When LiO2Cl (#63) is calculated with rev-vdW-DF2 (remark: doubtful: the differences between the cells may be largely numerical noise or rounding), the frequency of the lowest Γ-point optical mode (negative values denote imaginary frequencies) is 94.11 1/cm. When Hf5Al2 (#12) (pressurized to 6 GPa) is calculated with r2SCAN, the frequency of the lowest Γ-point optical mode (negative values denote imaginary frequencies) is 91.18 1/cm.